DFT results

When an N atom (in C4H12NSi; bonded to 2 C and Si, and to In of the surface) of the adsorbed product of the step O-H* + SiH2(NEt2)2 → O-SiH2(NEt2)* + HNEt2 on hydroxylated bixbyite In2O3(111), with 3.4 bridging OH per nm² (coverage 0.56 per nm²) is calculated with r2SCAN+rVV10 (remark: the product may have lower forms), the shortest bond length N-C is 1.49 Å, the longest bond length N-C is 1.50 Å, the bond length N-Si is 1.79 Å, the bond length N-In (to the surface) is 2.47 Å and the height above the adsorbate-free surface's top heavy atom is 1.1 Å.
We ran r2SCAN+rVV10 on an N atom (in C8H25HfN4; bonded to 2 C and Hf; one of 3 alike) of reacted Hf(NMe2)4 (turned into C8H25HfN4 (with H from the slab, on O)) on Si0.5Ge0.5(100), with OH on each dimer's Si and H on its Ge, on alternate sides of the row (coverage 0.82 per nm²) (remark: one random arrangement of the alloy; other products may be lower) and found that its shortest bond length N-C is 1.44 Å, its longest bond length N-C is 1.45 Å, its bond length N-Hf is 2.04 Å and its height above the adsorbate-free surface's top heavy atom is 2.8 Å.
We ran r2SCAN+rVV10 on an N atom (in C9H17N2Zr; bonded to 2 C and Zr; one of 2 alike) of reacted ZrCp(NMe2)3 (split into C9H17FN2Zr (with F from the slab, with no bond to the surface) and C2H6N (on Si)) on α-cristobalite SiO2(101) with 4.9 F per nm² (coverage 0.61 per nm²) (remark: other products may be lower) and found that its shortest bond length N-C is 1.44 Å, its longest bond length N-C is 1.45 Å, its bond length N-Zr is 2.06 Å and its height above the adsorbate-free surface's top heavy atom is 3.6 Å.